DFT results

r²SCAN+rVV10 predicts that an O vacancy near the interface of SiO<sub>2</sub> on the polar faces of Al<sub>0.25</sub>Ga<sub>0.75</sub>N (1.1 Å into the amorphous SiO2 from interface 2, the N face, (000-1), of Al0.25Ga0.75N against SiO2, total charge 0, reaction: Si-Si + a free H atom → Si• + H-Si, or a bridge of H) (remark: one path at one site in one model; not checked against measurements) has a ΔE<sub>IS</sub> vs. the neutral site and an isolated H atom of -0.12 eV, an E<sub>TS</sub> − E(neutral site) − E(free H atom) of 0.28 eV and an E<sub>final</sub> (ref. neutral site + isolated H atom) of -1.33 eV.